Simulation summary

Within DFT (r2SCAN), the (11-20) surface of Zn2AuAlS4 in R-3m is found to have a valence band maximum below the vacuum level of 6.09 eV.

MoAl₃O₆(0001) surface in R3̄ was studied in r2SCAN+U, where its valence band maximum below the vacuum level equals 5.60 eV.

Within r2SCAN+rVV10, the (10-10) surface of Na2SeS in P-3m1 is found to have a valence band maximum below the vacuum level of 3.41 eV.

Within r2SCAN+rVV10, Si₂S₃Cl₂(001) surface in C2/m is found to have a valence band maximum below the vacuum level of 6.81 eV.